DFT results

- In-Ga-Zn oxide (amorphous, 10:1:1 metal atomic ratio), defectless: LAK on r2SCAN geometries (remark: such values missed their lab check; a learned potential made the glass) mean size of the quadrupole coupling C_Q of ⁶⁷Zn (highest of 4 quenched samples) 26.5 MHz, scatter (1σ) of the mean size of the quadrupole coupling C_Q of ⁶⁷Zn (over 4 quenched samples) 4.5 MHz, mean size of the quadrupole coupling C_Q of ⁷¹Ga (mean over 4 quenched samples) 13.8 MHz, mean size of the quadrupole coupling C_Q of ⁷¹Ga (lowest of 4 quenched samples) 11.9 MHz, mean size of the quadrupole coupling C_Q of ⁷¹Ga (highest of 4 quenched samples) 17.0 MHz, scatter (1σ) of the mean size of the quadrupole coupling C_Q of ⁷¹Ga (over 4 quenched samples) 2.2 MHz
- the reaction TiCpCl3* → Ti(cyclo[CCHCHCHCH])Cl3* + H* on Si-terminated C54-TiSi2(111): optB88-vdW//rev-vdW-DF2 (remark: the same calculation in rev-vdW-DF2 missed its lab check) E$_{TS}$ − E$_{IS}$, with the adsorbed reactant as initial state 1.05 eV, transition-state energy relative to the gas-phase reactant 0.33 eV
- AlCl3 on β-Si3N4(0001) with 6.0 H atoms bonded to surface Si and 6.0 NH groups per nm², coverage 0.67 per nm², intact: r2SCAN+rVV10 E$_{def}$(surface) 0.53 eV, molecular deformation energy on adsorption 0.74 eV, interaction energy (E$_{int}$) of the distorted fragments, adsorbate and surface -2.86 eV, nonlocal vdW term of the adsorption energy -0.33 eV, ΔE$_{ZPE}$ on adsorption 0.03 eV, maximum harmonic frequency of the adsorbate 521 cm⁻¹
- a 6-atom Co cluster on α-cristobalite SiO2(101) with 4.9 F per nm², lowest form found, unreacted with the surface: r2SCAN+rVV10 (remark: this method missed its lab check; rests on an intact structure that is metastable against reacting with the surface) energy cost of splitting off one atom as an isolated adatom 3.23 eV, E$_{frag}$ (4 + 2 atoms, fragments adsorbed) 3.97 eV, E$_{frag}$ (3 + 3 atoms, fragments adsorbed) 4.47 eV
- gas-phase reaction TiCp2(OtBu)2 → TiCp2(OH)(OtBu) + Me2C=CH2: ωB97M-V//PBE0-D3(BJ) (remark: not checked against measurements) enthalpy of activation at 298 K (one step) 233.7 kJ/mol, activation Gibbs energy ΔG‡ at 298 K and 1 bar for a single step 231 kJ/mol, activation Gibbs energy ΔG‡ at 500 K and 1 bar for a single step 229 kJ/mol, activation Gibbs energy ΔG‡ at 700 K and 1 bar for a single step 227 kJ/mol
- gaseous NbF5(OH2), name: aquapentafluoroniobium: r2SCAN-D4//ωB97X-D3(BJ) (remark: not checked against measurements) IP_vert 12.86 eV, IE_ad (rearranged cation structure) 11.53 eV, vertical electron affinity (VEA) 0.62 eV, EA_ad 1.29 eV, vertical photodetachment energy of the anion 2.10 eV
- YPdSn in Pnma, #62, r2SCAN-relaxed structure, b < a < c: r²SCAN product of bulk resistivity and electron mean free path for current along a, with constant mean free path 20.0 ×10⁻¹⁶ Ω m², (ρ₀λ)_b, constant mean free path 14.3 ×10⁻¹⁶ Ω m², ρ₀λ product along c (constant mean free path approximation) 25.7 ×10⁻¹⁶ Ω m², ρ·λ (constant-MFP model, with ρ taken as 3/Tr σ) 18.9 ×10⁻¹⁶ Ω m²
- Al$_{7}$BN$_{8}$ in Cm, #8, substitutional Zr impurity at the Al site (Zr$_{\mathrm{Al}}$), ordered alloy, Wyckoff 4b, NN: 4 N, d$_{avg}$ = 1.90 Å, Δμ$_{i}$ = 0 vs. pure elements: rev-vdW-DF2 with HSE06 band edges (remark: not checked against measurements) energy of defect formation with the Fermi level at the gap centre 0.96 eV, stable charge state q at midgap E$_{F}$ 1 e
- gas-phase ligand-exchange reaction SiH$_{2}$I$_{2}$ + AlH$_{3}$ → SiH$_{3}$I + AlH$_{2}$I: ωB97X-D3(BJ) newly formed Si–H bond distance in product 1 1.48 Å, Mayer bond order (MBO) of the newly formed Si–H bond in the first product 0.95, charge on Si in the first product from Hirshfeld population analysis 0.28 e, interatomic distance R(Al-I) of the newly created bond in the second product 2.45 Å, Mayer bond order (MBO) of the newly formed Al–I bond in the second product 1.20, Al Hirshfeld charge (product 2) 0.46 e
- Sn adatom on free-standing monolayer 2H-MoSe$_{2}$: HSE06 (remark: a charge is only barely stable) highest accessible stable charge state q 2 e, lower limit of the stable charge-state range 0.00 e
- Al at the grain boundary of a Σ7 (321)[$\bar{1}$11] symmetric tilt bicrystal of fcc Cu, taking the place of copper atoms, 1.05 solute atoms per square nanometre: r²SCAN min. Al-Cu interatomic distance, d$_{min}$ 2.49 Å, q$_{Bader}$(Al solute) 1.52 e, solute-induced expansion normal to the boundary (relative to the clean boundary) 0.01 Å
- reaction AlH(acac)* → Al(acac)* + H* on Rh(111), acac: acetylacetonate: RPBE//rev-vdW-DF2 (remark: this method puts whole depositions too far uphill) Δ$_{r}$E for separately adsorbed species 0.02 eV
- Y–Ru pair (neutral atoms, isolated), lowest state found, referenced to the free atoms: scalar-relativistic LDA (remark: not checked against measurements) two-body interaction energy at 0.7 Å separation 832.5 eV, two-body interaction energy at 0.8 Å separation 503.8 eV, two-body interaction energy at 0.9 Å separation 300.2 eV, two-body interaction energy at 1 Å separation 177.8 eV, two-body interaction energy at 1.1 Å separation 105.1 eV, two-body interaction energy at 1.2 Å separation 61.18 eV
- diamond cubic Si in Fd-3m, Se on Si's site next to interstitial N, charge +1, atom: Si with 3 Si at 2.34 to 2.37 Å and 1 Se at 2.45 Å, 2.4 Å from the defect: r2SCAN ΔSCF (remark: such values missed their lab check; one k-point can split like atoms by about 0.3 eV; the frozen core may make Si's shifts 10 to 20% too large) change in silicon 2p binding energy from its perfect-crystal value 1.08 eV, initial-state Si 2p binding-energy shift with respect to the pristine crystal 1.12 eV, screening contribution to the Si 2p binding-energy shift with respect to the pristine crystal -0.04 eV
- gaseous B(tBu)3: PBE0-D3(BJ) B-C bond length (central atom to ligand) 1.625 Å, central B atomic charge from intrinsic atomic orbitals 0.33 e, q$_{Bader}$(B), central atom 1.87 e
- the 180° domain wall on (110) in polar orthorhombic (Pca21) HfO2, a twin that exchanges a and b, by the operation (b,a,-c): PBEsol (remark: not checked against measurements) σ$_{DW}$ 520.8 mJ/m², barrier for the whole wall to move one step, with oxygen staying in its cation tetrahedron 110.1 mJ/m², change in polarization across the wall, with oxygen staying in its cation tetrahedron 108.7 μC/cm2